DFT results

* (110) CaMg3O4 surface [Pm-3m]: r2SCAN+rVV10 surface energy 1.30 J/m²
* LaBiO3 [R3c], interstitial Ni: the study of a defect (r2SCAN, against HSE06's band edges) ΔH_f of the defect at E_F = E_VBM + E_g/2 in its most favorable growth limit 2.00 eV, interstitial E_f at E_F = E_g/2 (elemental chemical potential) 1.96 eV